Computed values

Crystal & Space group & System & Theory & Result \\
\hline
tungsten vanadium tin sulfide W2VSnS8 & Cm & Ta substitutional on W (site 1 of 2), site fraction 1/4 & rVV10 & lattice constant a 24.88 Å; lattice constant b 3.330 Å; lattice constant c 6.002 Å; mean distance from the doped site to its 6 nearest neighbours 2.502 Å; change in volume per atom 1.292 % \\
Te3Se4 & C2/m & - & r2SCAN+D3(BJ) & lattice constant a 12.75 Å; lattice constant b 3.868 Å; lattice constant c 9.322 Å \\